Crystal & Symmetry & System & Functional & Surface energy [J/m2] \\
\hline
Cu2ZrSn & P63/mmc & (10-10) surface & PBEsol & 1.6 \\
CsTaWO6 & Imma, orthorhombic & (101) slab & r2SCAN & 0.9 \\